Simulation summary

FeInF3 [Pm-3m], lead incorporated on the indium sublattice, 1/8 substitution; DFT-r2SCAN (remark: doubtful: the cells may be in different spin or electronic states, so their differences needn't come from the stated change); N(E) within ~0.4 eV of EF 0.498 states/eV per atom
Sr2V2O7, (110) film, about 12 Å thick (on the ordered crystal's own axes), with Se for the outermost O; PBEsol+DMFT; maximum PM-phase persistent d-shell moment 0.046 Bohr magnetons; maximum short-time (τ = 0) d-shell moment 1.530 Bohr magnetons
MgPd2Zn [I4/mmm], neutral Zn vacancy, 32-atom cell, from the pure elements; r2SCAN+SOC; defect formation energy 1.89 eV
VZrHfTe6 [Cm]; r2SCAN+D3(BJ) (remark: doubtful: it includes the strain energy of another functional's geometry); formation energy -0.80 eV per atom
Cu15Ni4Rh [P4/mmm], iron incorporated on the nickel sublattice (site 2 of 2), Fe doping level: 25%; BLYP; N(E) within ~0.4 eV of EF 0.768 states/eV per atom; degree of spin polarisation around EF -19.67 %; net magnetic moment of the simulation cell (spin only) 2.868 Bohr magnetons; largest local magnetic moment (spin contribution) 2.800 Bohr magnetons
PtNiCuAl [Pmmm], neutral Cu vacancy, 32-atom cell; DFT-PBEsol; N(E) within ~0.4 eV of EF 0.392 states/eV per atom
Ti8MoSi3C3 [P1], close pair; DFT-PBEsol; N(E) within ~0.4 eV of EF 0.545 states/eV per atom
SnPtTi6 [Pm-3], neutral tin vacancy, calculated in a cell of 32 atoms; DFT-PBEsol; N(E) within ~0.4 eV of EF 1.276 states/eV per atom
HfTa4VC4 [P2/m], neutral C interstitial, 30-atom cell, from the pure elements; DFT-PBEsol (remark: doubtful: it relaxed to a cell whose proportions differ from the given one's by over 8%); defect formation energy 0.08 eV
CaInO2Cl [C2/m], neutral Cl vacancy, 30-atom cell, from the pure elements; DFT-HSE06 (remark: doubtful: it includes the strain energy of another functional's geometry); defect formation energy 4.22 eV
BeNaP [P4/nmm], (100) surface, 13.1 Å slab; DFT-HSE06; computed band gap 2.00 eV
Fr2AsOF5 [I4mm]; SCAN (remark: doubtful: it includes the strain energy of another functional's geometry); formation energy -2.53 eV per atom
CuLaMg [P-62m], neutral copper vacancy (9-fold site), calculated in a cell of 27 atoms; DFT-HSE06; N(E) within ~0.4 eV of EF 0.756 states/eV per atom
In5Rh2Ba [Immm]; DFT-PBEsol; volume per atom 23.4 Å3/atom
CoFe5Mn2 [I4mm], (100) surface, 5.9 Å slab; MEAM (force field); surface energy γ 2.08 J m⁻²
Ba2Cu3O5 [Immm], (010) surface, 3.9 Å film; DFT-PBEsol; E_vac − EF 2.88 eV
RhBa3C3N3 [P63/m], aluminum incorporated on the carbon sublattice, 1/12 substitution; AM05 (remark: doubtful: the moment doesn't fit the electron count, so bands are partly filled on this k-mesh); net magnetic moment of the simulation cell (spin only) 0.640 Bohr magnetons; largest local magnetic moment (spin contribution) 0.013 Bohr magnetons
Ca4S3OCl4 [C2]; rev-vdW-DF2 (remark: doubtful); average electron effective mass 0.36 m0
Ru2ScKO6 [Imm2], (100) surface, 11.3 Å slab; DFT-HSE06; largest local magnetic moment (spin contribution) 1.236 Bohr magnetons
SnPt3Sr2 [R-3m], sodium incorporated on the strontium sublattice, 1/8 substitution; DFT (LDA); N(E) within ~0.4 eV of EF 0.432 states/eV per atom
Ba2PdSe [R-3m], (11-20) surface, 9.1 Å film; DFT-HSE06; ⟨dNN⟩ 3.114 angstrom; film thickness measured between the outermost atomic centers 6.837 angstrom; minimum distance between any two atoms 3.084 angstrom
Ni4PdPt [F-43m]; r2SCAN+rVV10; N(E) within ~0.4 eV of EF 1.352 states/eV per atom; degree of spin polarisation around EF -74.96 %; largest local magnetic moment (spin contribution) 0.786 Bohr magnetons
Ca4SiGeO8 [Cmmm]; DFT-r2SCAN; volume per atom 11.2 Å3/atom
NiMn2O8 [P-3], sheet, 1L; HISS; computed band gap 2.46 eV